{"formula": "MnAl (manganese aluminum)", "sg": "#221", "case": "Ag_Al defect, site fraction 1/16", "xc": "PET-OMat-S (machine-learned potential)", "substitution energy [eV]": 1.97}
{"formula": "InGa5AlSb7", "sg": "Cm", "xc": "PBE0-1/3", "theoretical widest gap near the Fermi level [eV]": 1.759, "theoretical gap between filled and empty levels [eV]": 1.759}
{"formula": "M-type yttrium tantalate", "case": "Ca_Ta defect, site fraction 1/4", "xc": "PBEsol", "net spin moment of the cell [μB]": 3, "largest spin moment on one atom [μB]": 0.529}
{"formula": "RbNiBr₃ (rubidium nickel tribromide)", "sg": "#194", "case": "(101̄0) surface, slab thickness = 12.5 Å", "xc": "r2SCAN+rVV10", "remark": "not the ground state", "electron affinity [eV]": 3.65}
{"formula": "Sr₅Sn₃", "sg": "#69", "case": "As_Sn defect (8-fold site), site fraction 1/12", "xc": "r2SCAN+D3(BJ)", "substitution energy [eV]": -0.73}
{"formula": "1T-HfSe2", "sg": "P-3m1", "xc": "DD-RSH-CAM", "theoretical widest gap near the Fermi level [eV]": 1.224, "theoretical gap between filled and empty levels [eV]": 1.224, "observed": "band gap 1.13 eV (n-type)"}
{"formula": "Ca₂HfZrSb₄", "sg": "#10", "case": "neutral Zr_Hf defect, 32-atom cell, chemical potentials of the pure elements", "xc": "PET-OMat-S (machine-learned potential)", "formation energy [eV]": -0.31}
{"formula": "YPtGa₄(110)", "sg": "#63", "case": "slab thickness = 4.1 Å", "xc": "GAM", "work function [eV]": 3.80}
{"formula": "YCu2BiO2Se2", "sg": "P4mm", "case": "S substituting for Se (site 1 of 2), 1 in 8", "xc": "N12", "substitution energy [eV]": -0.09}
{"formula": "Y₆ScInN₈", "sg": "#10", "case": "La_Y defect (site 1 of 4), site fraction 1/12", "xc": "HSE06", "theoretical widest gap near the Fermi level [eV]": 1.448, "theoretical gap between filled and empty levels [eV]": 1.448}
{"formula": "InAl₅N₃P₃", "sg": "#156", "case": "Si_N defect (site 1 of 3), site fraction 1/12", "xc": "r2SCAN", "density of states within about 0.4 eV of the Fermi level [states/eV per atom]": 0.049}
{"formula": "brownmillerite-type dicalcium aluminate", "case": "Na_Ca defect, site fraction 1/8", "xc": "r2SCAN", "net spin moment of the cell [μB]": 1, "largest spin moment on one atom [μB]": 0.140}
{"formula": "KPtF₆ (potassium hexafluoroplatinate(V))", "sg": "#166", "case": "(112̄0) surface, slab thickness = 11.4 Å", "xc": "r2SCAN", "density of states within about 0.2 eV of the Fermi level [states/eV per atom]": 1.497}
{"formula": "Rh₅Si₃", "sg": "#55", "xc": "MACE-MPA-0 (machine-learned potential)", "volume [Å³ per atom]": 13.5}
{"formula": "Ta₂Ru(001)", "sg": "#139", "case": "slab thickness = 4.8 Å", "xc": "vdW-DF2", "theoretical band gap [eV]": 0.00}
{"formula": "SrAgBi(110)", "sg": "#216", "case": "slab thickness = 10.0 Å", "xc": "r2SCAN", "electron affinity [eV]": 3.35}
{"formula": "ordered In₀.₇₅Al₀.₂₅As(112̄0)", "sg": "#156", "case": "slab thickness = 6.3 Å", "xc": "HSE06", "mean distance to the nearest neighbour [Å]": 2.555, "distance between the film's outermost nuclei [Å]": 4.809, "shortest distance between two atoms [Å]": 2.413}
{"formula": "Sc₂AsSe", "sg": "#123", "case": "neutral As_Sc defect (next to 4 As and 2 Se), 32-atom cell, chemical potentials of the pure elements", "xc": "SevenNet-l3i5 (machine-learned potential)", "formation energy [eV]": 3.83}
{"formula": "PH₄I", "sg": "#129", "xc": "vdW-DF-C09", "formation energy [eV per atom]": -0.23, "observed": "formation enthalpy -70 kJ/mol, or -0.121 eV/atom (298 K, relative to white phosphorus)"}
{"formula": "ScVO₄ (scandium vanadate)", "sg": "#13", "xc": "PBEsol", "formation energy [eV per atom]": -2.91}
{"formula": "SrCaAg", "sg": "#12", "xc": "HISS", "theoretical band gap [eV]": 0.00}
{"formula": "GaAl₃Sb₂As₂", "sg": "#38", "xc": "r2SCAN", "volume [Å³ per atom]": 26.0}
{"formula": "Pd₄AuCu(110)", "sg": "#123", "case": "slab thickness = 11.7 Å", "xc": "PBEsol", "theoretical band gap [eV]": 0.00}
{"formula": "MnFe₃Te₄", "sg": "#215", "xc": "MACE-MPA-0 (machine-learned potential)", "remark": "not the ground state", "formation energy [eV per atom]": 0.07}
{"formula": "InTeS(001)", "sg": "#63", "case": "slab thickness = 14.2 Å", "xc": "LDA", "surface energy [J/m²]": 0.28}
{"formula": "MoMnGaC", "sg": "#164", "case": "Ge_Ga defect, site fraction 1/8", "xc": "PBEsol", "lattice constant a [Å]": 2.955, "lattice constant c [Å]": 12.60, "mean distance from the doped site to its 12 nearest neighbours [Å]": 2.799, "change in volume per atom [%]": -0.129}
{"formula": "K₂Zn₂ScInCl₁₂", "sg": "#5", "xc": "HSE03", "remark": "doubtful: it includes the strain energy of another functional's geometry", "energy of mixing from KZnInCl6 and KZnScCl6 in the P312 structure [meV/atom]": -0.031}
{"formula": "Ni₇Si", "sg": "#225", "case": "neutral Cᵢ defect, supercell of 32 atoms", "xc": "PBEsol", "density of states within about 0.4 eV of the Fermi level [states/eV per atom]": 1.235, "spin polarisation near the Fermi level [%]": -23.21, "largest spin moment on one atom [μB]": 0.446}
{"formula": "Ca₂PtAu(010)", "sg": "#38", "case": "slab thickness = 5.8 Å", "xc": "r2SCAN", "density of states within about 0.2 eV of the Fermi level [states/eV per atom]": 0.366}
{"formula": "Pt₄Pd₃Al", "sg": "#12", "xc": "r2SCAN", "lattice constant a [Å]": 5.531, "lattice constant b [Å]": 5.532, "lattice constant c [Å]": 8.232}
{"formula": "CdZnSSe(100)", "sg": "#31", "case": "slab thickness = 14.2 Å", "xc": "r2SCAN", "electron affinity [eV]": 4.01}
{"formula": "BaSeP2O8", "sg": "C2/m", "xc": "r2SCAN", "bulk modulus [GPa]": 67}